Computed values

Mo2C (Pbcn), interstitial Ir by DFT (r2SCAN) -> Bader charge on Ir -0.75 e, Ir site moment, m(Ir) 0 μB, V<sub>rel</sub> 17.6 Å3, nearest Ir–C separation 2.26 Å, nearest Ir–Mo separation 2.29 Å
extra Ir atom in H-free amorphous silicon oxycarbide with 9% C, charge +1, mean over cells' lowest sites by DFT (r2SCAN) (remark: the glass is a bond-switching model) -> Bader charge of Ir -0.33 e, net spin magnetization 0.0 μB
an extra Ir atom in amorphous ZnSnO3, charge +3, mean over cells by DFT (r2SCAN) (remark: a learned potential made the glass) -> Bader charge of Ir at the start of migration 1.43 e, net spin moment at the initial site of the migration path 0.0 μB, nearest-neighbor distance of Ir in the initial state of migration 1.94 Å, E<sub>strain</sub> of the glass (initial state of migration) 5.27 eV
an extra Ir atom in amorphous sp²-bonded BN, charge -1, mean over cells' lowest sites by DFT (r2SCAN) (remark: the glass is a bond-switching model) -> Bader charge of Ir -0.20 e, net spin magnetization 0.0 μB
clean Ir(111) surface, surface Ir atom (bonded to 9 Ir, and to C of the adsorbate; 0.1 Å above the adsorbate-free surface's top heavy atom) beside the adsorbed product of the step OMe* → O* + CH3* (earlier: OMe is adsorbed alone), coverage 0.98 per nm² by r²SCAN on r²SCAN+rVV10 geometries (remark: the product may have lower forms) -> ground-state QTAIM charge of Ir 0.08 e, Bader charge of Ir with the core hole (hole charge included) -0.11 e
TiSi (Pnma, no. 62), Ir-for-Si substitution by DFT (r2SCAN) -> Bader charge on Ir -2.27 e, Ir site moment, m(Ir) 0 μB, V<sub>rel</sub> 6.5 Å3, nearest Ir–Si separation 2.40 Å, nearest Ir–Ti separation 2.53 Å
ZrSi<sub>2</sub> (Cmcm, no. 63), migration of the Ir interstitial, axes c < a < b by DFT (r2SCAN) -> Bader charge of Ir in the lowest-energy configuration -2.99 e, m_Ir, lowest-energy state 0 μB, defect relaxation volume in the ground state 18.1 Å3, shortest Ir–Si interatomic distance in the most stable configuration 2.31 Å, shortest Ir–Zr interatomic distance in the most stable configuration 2.95 Å
extra Ir atom in borophosphosilicate glass with 3 B and 2 P per 14 Si, charge +2, mean over cells' lowest sites by DFT (r2SCAN) (remark: the glass is a bond-switching model) -> Bader charge of Ir 1.19 e, net spin magnetization 2 μB
amorphous Al<sub>2</sub>SiO<sub>5</sub> with one added Ir atom, charge +1, mean over cells by DFT (r2SCAN) (remark: a learned potential made the glass; a saddle is unconfirmed) -> Q<sub>Bader</sub>(Ir) at the saddle point of the migration path 0.24 e, net spin moment at the migration saddle point 0.0 μB, d<sub>min</sub>(Ir–X), X = any atom, migration saddle point 2.00 Å, E<sub>strain</sub> of the glass (transition state of migration) 3.62 eV
Ta<sub>4</sub>N<sub>5</sub> (I4/m, no. 87), migration of the Ir interstitial by DFT (r2SCAN) -> Bader charge of Ir in the lowest-energy configuration -0.10 e, m_Ir, lowest-energy state 0 μB, defect relaxation volume in the ground state 10.0 Å3, shortest Ir–N interatomic distance in the most stable configuration 1.97 Å
Ti<sub>2</sub>CN (I4<sub>1</sub>/amd, no. 141), migration of the Ir interstitial, an ordered alloy by DFT (r2SCAN) -> QTAIM (Bader) net atomic charge of Ir at the saddle point -0.07 e, magnetic moment of Ir at the transition state 0 μB, saddle-point relaxation volume 28.3 Å3, closest Ir-N contact in the saddle-point configuration 1.96 Å, closest Ir-C contact in the saddle-point configuration 1.99 Å, closest Ir-Ti contact in the saddle-point configuration 2.17 Å
amorphous Si<sub>4</sub>O<sub>5</sub>N<sub>2</sub> with one added Ir atom, charge 0, mean over cells by DFT (r2SCAN) (remark: a learned potential made the glass) -> Bader charge of Ir at the start of migration -0.32 e, net spin moment at the initial site of the migration path 1 μB, nearest-neighbor distance of Ir in the initial state of migration 1.94 Å, E<sub>strain</sub> of the glass (initial state of migration) 3.92 eV